{"formula": "EuB5O7F3", "sg": "Cmc21, #36", "xc": "r2SCAN", "average volume per atom [Å³/atom]": 11.0}
{"formula": "CaAgIn6", "sg": "P4/mmm", "xc": "r2SCAN", "average volume per atom [Å³/atom]": 26.6}
{"formula": "Ac4NiRhBr2", "sg": "P2/m, #10", "xc": "r²SCAN+rVV10", "average volume per atom [Å³/atom]": 32.5}
{"formula": "SrCuIrO6", "sg": "C2", "xc": "r2SCAN", "average volume per atom [Å³/atom]": 13.5}
{"formula": "Pd8CuAu3", "sg": "P1, #1", "xc": "r2SCAN", "average volume per atom [Å³/atom]": 15.3}
{"formula": "AgIn6Sn2", "sg": "C2/m, #12", "xc": "r2SCAN", "average volume per atom [Å³/atom]": 26.7}
{"formula": "K2Fe(HPO4)(H2PO4)F2", "sg": "P21", "xc": "r²SCAN+U", "average volume per atom [Å³/atom]": 12.0}
{"formula": "KLi2BN2", "sg": "I4/mmm, #139", "xc": "r2SCAN", "average volume per atom [Å³/atom]": 11.7}